Simulation summary

bare rutile TiO2(110), surface O atom (bonded to 2 Ti, and to Si of the adsorbate; 0.1 Å above the adsorbate-free surface's top heavy atom) beside the adsorbed product of the step SiH3(NiPr2) → SiH3* + NiPr2*, coverage 0.87 per nm² by r2SCAN+rVV10 (remark: the product may have lower forms) => shortest O–Ti bond 2.07 Å, largest bond length d(O–Ti) 2.08 Å, substrate–adsorbate bond distance d(O–Si) 1.64 Å